an interstitial O2 molecule in amorphous In-Ga-Zn oxide (In:Ga:Zn = 4:1:1) by HSE06 (remark: a learned potential made the glass; not checked against measurements, and a related check on crystals missed) => standard deviation over sites beside voids of the effective correlation energy U 0.42 eV
interstitial O<sub>2</sub> molecule in amorphous In-Ga-Zn oxide (In:Ga:Zn = 4:2:3) by r2SCAN (remark: a learned potential made the glass; not checked against measurements, and a related check on crystals missed) => standard deviation over sites beside voids of the effective correlation energy U 0.17 eV